PBE gives a sheet of Ti3SSe5 (with the lattice vectors of Mo3SSe5) an electron affinity of 5.52 eV.